DFT results

- non-crystalline SiO2 with 4.1 surface OH groups per square nanometer, reaction O-H* + HfCp(NMe2)3 → O-Hf(C5H5)(NMe2)2* + HNMe2 (HfCp(NMe2)3 = (cyclopentadienyl)tris(dimethylamido)hafnium) at a full inhibitor layer of butanoic acid (bound by nPrCOOH + OH* → C4H7O2* + H2O; 3.4 per nm²), less one molecule per cell,, 1.45 nm² supercell: rev-vdW-DF2//r²SCAN+rVV10 (remark: not checked against measurements; from a constrained structure, not a true saddle; one patch of a glass that a learned potential made; the slab has a lower form) TS energy relative to separated reactants -1.35 eV, inhibitor-induced shift in transition-state energy (inhibited minus uninhibited surface, each at its best site) 0.11 eV